DFT results

With DD-PBE0 on HSE06 geometries, we obtain for the Mg–Si complex (MgSi–SiC) in 4H-silicon carbide (4H polytype, charge +1, spin 1/2, on the hexagonal site of Si and the quasi-cubic site of C, about Cs symmetry, nucleus: Si with 4 C at 1.88 to 1.89 Å, 5.0 Å from the atom with the most spin, mean of 2 alike) (remark: this charge is never the stable one) a net spin on the atom (in its Voronoi cell) of 0.014 electrons.

Calculations on the N–Si complex (NO–SiHf) in zircon-type hafnium silicate (charge -2, spin 1/2, about C1 symmetry, nucleus: Hf with 7 O at 2.12 to 2.29 Å and 1 N at 2.15 Å, 3.05 Å from the atom with the most spin) with PBEsol on HSE06 geometries yield a net spin on the atom (in its Voronoi cell) of 0.005 electrons.

With DD-PBE0 on HSE06 geometries, we obtain for W substituting for Hf (WHf) in ferroelectric orthorhombic hafnium oxide (charge 0, spin 1, about C1 symmetry, nucleus: W with 7 O at 2.04 to 2.25 Å, part of the defect and with the most spin) (remark: the electron may be partly the host's own) a net spin on the atom (in its Voronoi cell) of 1.518 electrons.

With r2SCAN on HSE06 geometries, we obtain for the Ga–Mg complex (GaSi–MgSi) in low quartz (silica) (charge 0, spin 1/2, about C1 symmetry, nucleus: Si with 4 O at 1.56 to 1.64 Å, 3.96 Å from the atom with the most spin) a net spin on the atom (in its Voronoi cell) of 0.000 electrons.

Calculations on Sn substituting for As (SnAs) in gallium arsenide (GaAs) (charge 0, spin 1/2, about C1 symmetry, nucleus: Sn with 4 Ga at 2.54 to 2.65 Å, part of the defect and with the most spin) with r2SCAN on HSE06 geometries (remark: probably depends on the cell's size; sensitive to the k-mesh) yield a net spin on the atom (in its Voronoi cell) of 0.179 electrons.

With r2SCAN on HSE06 geometries, we obtain for Ta at an interstitial site (Taᵢ) in alpha-alumina [R3̄c] (charge +2, spin 1/2, about Ci symmetry, nucleus: Al with 6 O at 1.80 to 2.00 Å, 2.91 Å from the atom with the most spin, mean of 2 alike) (remark: this charge is never the stable one) a net spin on the atom (in its Voronoi cell) of 0.003 electrons.

Calculations on the Zr–vacancy complex (ZrLa–VO) in A-type lanthanum oxide (charge 0, spin 1/2, on the O site with 4 La at a mean 2.39 Å, about Cs symmetry, nucleus: La with 7 O at 2.37 to 2.77 Å, 5.04 Å from the atom with the most spin) with r2SCAN on HSE06 geometries (remark: this charge is never the stable one) yield a net spin on the atom (in its Voronoi cell) of 0.037 electrons.

Calculations on the Au–Ga complex (AuSi–GaSi) in silicon (Si) (charge 0, spin 1, about C3v symmetry, nucleus: Si with 4 Si at 2.35 to 2.36 Å, 7.72 Å from the atom with the most spin, mean of 6 alike) with HSE (remark: the ground state is unsure) yield a net spin on the atom (in its Voronoi cell) of 0.013 electrons, a net s spin on the atom (in its PAW sphere) of 0.001 electrons, a net p spin on the atom (in its PAW sphere) of 0.005 electrons and a net d spin on the atom (in its PAW sphere) of 0.001 electrons.

With PBEsol on HSE06 geometries, we obtain for Hf on Zr's site next to interstitial O in monoclinic ZrO2 [P21/c] (charge +1, spin 1/2, about C1 symmetry, nucleus: Hf with 8 O at 2.04 to 2.81 Å, part of the defect, 2.81 Å from the atom with the most spin) (remark: this charge is never the stable one) a net spin on the atom (in its Voronoi cell) of 0.002 electrons.

With r2SCAN on HSE06 geometries, we obtain for the Al–Al complex (AlZr–AlZr) in ordered Hf₀.₅Zr₀.₅O₂ [Pc] (polar orthorhombic phase, Hf and Zr in alternate (001) planes, charge -1, spin 1/2, about C1 symmetry, nucleus: Hf with 7 O at 2.06 to 2.33 Å, 3.48 Å from the atom with the most spin) (remark: this charge is never the stable one) a net spin on the atom (in its Voronoi cell) of -0.001 electrons.

Calculations on Se on P's site next to a vacancy of In in zinc-blende InP [F-43m] (charge -1, spin 1/2, about Cs symmetry, nucleus: In with 4 P at 2.55 to 2.57 Å, 2.55 Å from the atom with the most spin) with r2SCAN on HSE06 geometries yield a net spin on the atom (in its Voronoi cell) of 0.000 electrons.

With HSE, we obtain for Mg on Ga's site next to O on P's site in zinc-blende GaP [F-43m] (charge -1, spin 1/2, about Cs symmetry, nucleus: P with 4 Ga at 2.36 to 2.38 Å, 2.38 Å from the atom with the most spin) a net spin on the atom (in its Voronoi cell) of 0.044 electrons, a net s spin on the atom (in its PAW sphere) of 0.003 electrons, a net p spin on the atom (in its PAW sphere) of 0.014 electrons and a net d spin on the atom (in its PAW sphere) of 0.004 electrons.

With HSE, we obtain for Co on Ge's site in diamond-cubic Ge [Fd-3m] (at the measured lattice, charge -2, spin 3/2, about Td symmetry, nucleus: Ge with 4 Ge at 2.44 to 2.46 Å, 3.97 Å from the atom with the most spin, mean of 12 alike) a net spin on the atom (in its Voronoi cell) of 0.015 electrons, a net s spin on the atom (in its PAW sphere) of 0.003 electrons, a net p spin on the atom (in its PAW sphere) of 0.004 electrons and a net d spin on the atom (in its PAW sphere) of 0.001 electrons.